DFT results

hybrid DFT (HSE06) gives CsAuS (Cmcm, orthorhombic) a calculated energy band gap of 2.7 eV.
PBEsol, harmonic predicts that Rb4(N3)3I (Im-3, cubic) has a PBEsol frequency of the lowest zone-center optical mode (imaginary given as negative) of 46 1/cm, a highest zone-centre vibrational frequency in PBEsol neglecting LO–TO splitting of 2092 1/cm, a lowest cell-doubling zone-boundary phonon frequency from PBEsol (imaginary frequencies given as negative) of 38 1/cm, a PBEsol minimum phonon frequency ω_min (negative if imaginary, otherwise set to 0) of 0 1/cm, a highest phonon frequency calculated with PBEsol of 2116 1/cm and an average phonon frequency (PBEsol) of 405 1/cm.